Compound	Method	Hole conductivity effective mass (directional harmonic mean) [m_0]
PbFCl-type BiOBr	optB88-vdW	1.242